Computed values

r2SCAN predicts that arsenic incorporated on the sulfur sublattice (site 2 of 3) in Mg$_2$Cd$_3$S$_3$Se$_2$ in Imm2 (1/9 substitution) has a calculated largest gap near E$_F$ of 1.188 eV and a calculated HOMO-LUMO energy gap ΔE$_{HL}$ of 0.289 eV.

HSE06 gives La2InGe in Amm2 a calculated E$_g$ of 0.00 eV.

HSE12s gives Cd substituting for Al in Nb2AlC MAX phase in P63/mmc (12.5% Cd) a DOS within ~0.4 eV of E$_F$ of 0.320 states/eV per atom.

r2SCAN gives a neutral vacant selenium site (site 4 of 4) in W$_2$MoVSe$_8$ in Pmm2 (24-atom supercell) a DOS spin polarization near E$_F$ of 17.14 %, a total spin magnetic moment of the cell of 1.972 Bohr magnetons and a maximum atom-resolved spin moment of 1.150 Bohr magnetons.

r²SCAN+rVV10 gives a sheet of Ag$_2$WSe$_4$ in I$\bar{4}$2m (1 ML) a cleavage energy of 0.31 J m-2.

PBEsol gives the (100) surface plane of RaBe$_2$P$_2$ in I4/mmm (11.3 Å thick film) a VBM depth below vacuum of 3.90 eV.

M06 predicts that phosphorus incorporated on the nitrogen sublattice (next to 3 Ga and 3 Y) in Y$_2$Sc$_2$GaN$_5$ in R3m (1/15 substitution) has a calculated largest gap near E$_F$ of 2.015 eV and a calculated HOMO-LUMO energy gap ΔE$_{HL}$ of 2.015 eV.

v2-sregTM predicts that Y3Co2Zn in P4/mmm has a net spin moment of 0.16 μB per atom.

HSE06 gives the (110) surface plane of Mg$_2$Rh$_3$In in P4/mmm (8.9 Å thick film) a DOS within ~0.2 eV of E$_F$ of 0.335 states/eV per atom.

PBEsol predicts that Ag2ZnIn2S5 in Cm has a V/N of 22.8 Å³ per atom.

r²SCAN+D4 predicts that oxygen incorporated on the nitrogen sublattice (site 3 of 3) in B$_3$N$_2$P in C222 (1/8 substitution) has a substitutional energy of -0.51 eV.

MS-PBEl predicts that magnesium cobalt tungsten oxide (Mg2CoWO6) in R3 has a maximum atom-resolved spin moment of 2.641 Bohr magnetons.

PBE0 predicts that lithium incorporated on the tungsten sublattice in tetragonal tungsten trioxide in P4/ncc (1/8 substitution) has a calculated HOMO-LUMO energy gap ΔE$_{HL}$ of 0.000 eV and a maximum atom-resolved spin moment of 0.637 Bohr magnetons.

vdW-DF-C09 predicts that the (101) surface of IrNiSn4 in P4/mmm (3.6 Å film) (remark: doubtful: it includes the strain energy of another functional's geometry) has an E$_{surf}$ of 1.06 J m-2.

r2SCAN gives tin incorporated on the aluminum sublattice in CoAgAl$_2$ in P$\bar{3}$m1 (1/18 substitution) (remark: doubtful) a substitutional energy of 1.15 eV.

r²SCAN-L gives gallium incorporated on the silicon sublattice (next to 1 Ge, 4 Mo, 4 Si and 1 W) in W$_2$MoGe$_3$Si$_3$ in Fmm2 (1/12 substitution) (remark: doubtful: it includes the strain energy of another functional's geometry) a substitutional energy of 0.31 eV.

HSEsol predicts that Th$_2$S$_2$SeH$_2$ in R$\bar{3}$m has a calculated lowest direct band-gap energy E$_{dir}$ of 3.526 eV.

HSE06 gives chlorine incorporated on the sulfur sublattice in Pb$_4$SnSSe$_4$ in R3m (1/4 substitution) a substitutional energy of -0.16 eV.

HSE06 predicts that Mn6Al11Tl in Amm2 (middle pair) (remark: not the ground state; doubtful: it includes the strain energy of another functional's geometry) has a pair interaction energy (negative = attractive) of -0.259 eV.

PBEsol predicts that a neutral cobalt antisite on the aluminum site (next to 8 Al and 4 Co) in Co$_2$Al$_5$ in P6$_3$/mmc (supercell size: 28 atoms, chemical potential limit: Co-rich) has an E$_{form}$ of 0.27 eV.

revTPSS predicts that Ta substituting for Hf in HfZr3C2 in P-3m1 (25% Ta) has a DOS within ~0.4 eV of E$_F$ of 0.795 states/eV per atom.

HSE06+D3 predicts that arsenic incorporated on the selenium sublattice (site 3 of 3) in ordered SiS$_{0.5}$Se$_{1.5}$ in Cm (1/18 substitution) has a calculated largest gap near E$_F$ of 1.685 eV, a calculated HOMO-LUMO energy gap ΔE$_{HL}$ of 1.685 eV, a total spin magnetic moment of the cell of 1 Bohr magnetons and a maximum atom-resolved spin moment of 0.376 Bohr magnetons.

r2SCAN predicts that S substituting for O (next to 1 Hf and 2 Sn) in HfSn2GeO8 in P-4m2 (1 in 16) has a lattice parameter along the a axis of 3.892 Å, a c lattice constant of 10.97 Å, an average of the 3 shortest interatomic distances from the doping site of 2.397 Å and a ΔV$_{atom}$/V$_{atom}$ of 6.898 %.

TM predicts that ordered Sn$_{0.4}$Si$_{0.2}$Ge$_{0.4}$ in C2/m has a DOS within ~0.2 eV of E$_F$ of 0.508 states/eV per atom.

r²SCAN+SOC predicts that CaIr$_2$In$_7$ in I4/mmm has a calculated E$_g$ of 0.00 eV.

LDA gives neutral interstitial copper in YSO in Cmce (36-atom supercell) a calculated HOMO-LUMO energy gap ΔE$_{HL}$ of 0.000 eV.

HISS+SOC predicts that the (100) surface plane of Cs$_2$PbBr$_4$ in C2/m (6.2 Å thick film) has an EA of 2.19 eV.

PET-OMat-S (machine-learned potential) gives the (110) surface plane of Hf$_5$VRu$_4$ in P4/mmm (6.8 Å thick film) an E$_{surf}$ of 2.04 J m-2.

PET-OMat-S (machine-learned potential) gives palladium incorporated on the copper sublattice in L12-ordered Au$_3$Cu (1/8 substitution) a substitutional energy of -0.17 eV.

PET-OMAD-S+D3(BJ) (machine-learned potential) gives ordered Sn$_{0.5}$Si$_{2.5}$N$_4$ in F$\bar{4}$3m a formation enthalpy of -1.03 eV/atom.

r2SCAN gives a neutral vacant vanadium site in a sheet of TiV$_2$Se$_6$ (27-atom supercell) a work function φ of 5.78 eV.

HSE06 predicts that the (010) surface plane of Li$_2$PbGeS$_3$Se in Cm (9.2 Å thick film) has an EA of 2.84 eV.